First-principles data

Formula; Symmetry; System; Functional; Remark; Result
bare Cu(111); -; reacted BiCl3 (split into Bi (on Cu) and 3 × Cl (on Cu)), coverage 1.14 per nm²; r2SCAN on r2SCAN+rVV10 geometries; other products may be lower; work function with the adsorbate 4.92 eV
bilayer of α-In2Se3-type In2Te3 (fourfold side down) on α-In2Se3-type In2Te3 (fourfold side up) in AcBbA BaAcB stacking; -; sites labeled bottom to top, uppercase for anions and lowercase for cations; optB86b-vdW; "not checked against measurements; sensitive to the choice of valence shells"; interlayer spacing between the facing atomic planes 3.289 Å
non-crystalline Al2O3 with OH, rearranged, then with added HF at an areal density of 7.2 nm⁻²; -; recoil ejection of AlF2 from the surface, outward normal recoil of the whole AlF2 group, 1 Al-O and 2 Al-F bonds to the surface, Al 1.99 Å below the highest atom, 1.11 nm² cell at 0 K; RPBE on r2SCAN geometries; "not checked against measurements; a learned potential made the glass"; frozen-atom removal energy (to take neutral AlF2 far away with every atom frozen) 7.88 eV
interstitially incorporated Co in amorphous MgAl2O4; -; defect charge -1, energetically preferred site of each cell, arithmetic mean over cells; DFT (r2SCAN); "this method missed its lab check; a learned potential made the glass"; distance from Co to its nearest atom 2.16 Å
β-Si3N4(0001) with 6.0 Si-H and 6.0 NH per nm²; -; recoil ejection of SiH from the surface, kick along the outward normal to the group SiH as a whole, which has 3 Si-N bonds to the surface and whose Si lies 1.16 Å below the highest atom, 1.50 nm² cell at 0 K, one trajectory after a recoil of 19.9 eV, the departing fragment being the kicked atoms with any ligands that hung on them, less any that have broken away; r2SCAN molecular dynamics; may be off, as the trajectory didn't conserve energy well; "kinetic energy of the departing fragment along the normal (at 225.44 fs) 0.11 eV; kinetic energy of the departing fragment along the normal (at 270.78 fs) 0.23 eV; kinetic energy of the departing fragment along the normal (at 409.26 fs) 0.03 eV"
CO2 adsorbed on fluorinated bixbyite Y2O3(111), with 3.1 bridging F per nm²; -; coverage 0.52 per nm², intact; rev-vdW-DF2//r2SCAN+rVV10; not checked against measurements; adsorption energy (negative if bound) -1.04 eV
otherwise H-passivated Si(110) surface; -; "reaction SnH3* + H* → SnH2* + H2(g) (elimination from an adsorbed fragment; the group's H leaves with the other site's H) at two bonded surface atoms (Si-SnH3 and Si-H), simulation cell of area 1.25 nm²"; HSE06-D3(BJ)//r2SCAN+rVV10; "not checked against measurements; the path's product lies well above the lowest"; reverse barrier (from the adsorbed products) 0.06 eV
gaseous SeH(vinyl); -; name: hydrido(vinyl)selenium; G0W0@ωB97X-D3(BJ)//ωB97X-D3(BJ); -; "binding energy of occupied level 1 (counted from the highest, with levels of like energy grouped) 8.7 eV; binding energy of occupied level 2 (counted from the highest, with levels of like energy grouped) 11.5 eV; binding energy of occupied level 3 (counted from the highest, with levels of like energy grouped) 11.9 eV; binding energy of occupied level 4 (counted from the highest, with levels of like energy grouped) 13.2 eV; binding energy of occupied level 5 (counted from the highest, with levels of like energy grouped) 15.1 eV; binding energy of occupied level 6 (counted from the highest, with levels of like energy grouped) 16.0 eV"
hexagonal La2O3; P-3m1; Hf-vacancy pair (Hf_La–V_O), charge -2, spin 3/2, on the O site with 4 La at a mean 2.39 Å, about C3v symmetry, nucleus: O with 1 Hf at 2.02 Å and 3 La at 2.43 to 2.67 Å, 2.67 Å from the atom with the most spin, mean of 3 alike; hybrid DFT (HSE06); the ground state is unsure; "principal ¹⁷O hyperfine value (smallest in size) 0.52 MHz; principal ¹⁷O hyperfine value (middle in size) -1.74 MHz; principal ¹⁷O hyperfine value (largest in size) -4.08 MHz; core-polarization part of the isotropic ¹⁷O hyperfine coupling 1.60 MHz"
GaAl3P4; P-43m; Sr atom occupying an Al lattice site, chemically ordered alloy; DD-RSH-CAM; this method missed its lab check on levels; "zero phonon line (electron capture at charge 0) 1.66 eV; relaxation energy (electron capture at charge 0) 0.24 eV; mean phonon energy (electron capture at charge 0) 33 meV; classical barrier to nonradiative capture (electron capture at charge 0) 2.07 eV; emission peak if radiative (electron capture at charge 0) 1.42 eV; emission width at 300 K (electron capture at charge 0) 0.28 eV"
GaF3(01-12) at its fivefold site; -; ligand transfer F* + SOCl2 → Cl* + SOFCl, which hands Cl to a top Ga atom (originally bonded to 5 F), cell area 2.01 nm²; HSE06-D3(BJ)//r2SCAN+rVV10; not checked against measurements; "adsorption energy before reaction (negative if bound) -1.31 eV; reaction energy (from the separated reactants to the adsorbed products, before desorption) -0.56 eV"
α-Ga2O3 (R-3c) with Ta on 1.56% of the Ga sites (6.5×10²⁰ cm⁻³); -; periodic array of neutral dopants, at the undoped r2SCAN lattice, site symmetry 1, no spin-orbit coupling; DFT (r2SCAN); "not checked against measurements; another form is close in energy, and other methods may prefer it"; "mean energy of the second-lowest minority-spin Ta d level in the conduction band (above the valence band edge) 5.84 eV; bottom of the second-lowest minority-spin Ta d level in the conduction band (above the valence band edge) 5.74 eV; top of the second-lowest minority-spin Ta d level in the conduction band (above the valence band edge) 5.90 eV; filling of the second-lowest minority-spin Ta d level in the conduction band 0.0 %; share on Ta of the second-lowest minority-spin Ta d level in the conduction band 48 %"
clean Pt(111) single-crystal surface; -; ordered monolayer of the phosphonic acid C11H25O3P (R-PO(OH)2 → RPO3H* + ½ H2, R = undecyl), 3.75 molecules/nm², 1 per cell; rev-vdW-DF2; this kind of calculation missed its lab check; monolayer thickness (from the uncoated surface's top atom to the molecules', not counting H) 12.6 Å
amorphous InGaZnO4; -; "Zn atom (bonded to 3 O; to 4 O without the defect; 1.72 Å from the defect) at an O vacancy holding one H (charge -1; as H on metal; the missing O was bonded to 1 In, 1 Ga and 1 Zn; nearest metals Zn at 1.7 Å, In at 1.9 Å, Ga at 2.3 Å, Ga at 2.6 Å and Ga at 3.1 Å)"; DFT (r2SCAN); "not checked against measurements; a learned potential made the glass; it may ionize in a larger cell; metals trap two of the electrons, and in HSE06 such forms are almost never as stable as charge +1; without the cell's charged background, about 0.2 eV higher per unit of positive charge; with the core hole its sign may differ"; "initial-state Zn 1s binding-energy shift (relative to its element's mean in the defect-free film) 0.41 eV; initial-state Zn 1s binding-energy shift (relative to the same atom without the defect) 0.66 eV"
zircon-type ZrSiO4; -; As_i diffusion, path: the lowest for long-range travel along one line, charge +3; DFT (PBEsol); not checked against measurements; migration barrier 1.03 eV
amorphous Ga2O3; -; "12 O atoms (those within 4 Å of the defect) at an O vacancy holding one H (charge +1; as H on metal; the missing O was bonded to 3 Ga; nearest metals Ga at 1.9 Å, Ga at 2.0 Å, Ga at 2.4 Å, Ga at 2.8 Å and Ga at 3.6 Å)"; DFT (r2SCAN); "not checked against measurements; a learned potential made the glass; without the cell's charged background, about 0.2 eV higher per unit of positive charge"; mean initial-state O 1s binding-energy shift (relative to the same atoms without the defect) 0.24 eV